1. an O vacancy with added N near the interface of amorphous HfO2 on amorphous InGa3Zn2O8, 5.8 Å into the amorphous HfO2 from interface 1: HISS (remark: one site in one model; a metastable level in HSE06; the defect moves or rebonds away from this site; includes a wider rearrangement of the stack; the same calculation in HSE06 missed its lab check) (+3/+2) charge transition level above the VBM of amorphous InGa3Zn2O8 2.70 eV, (+2/+1) charge transition level above the VBM of amorphous InGa3Zn2O8 3.61 eV, (+1/0) charge transition level above the VBM of amorphous InGa3Zn2O8 2.91 eV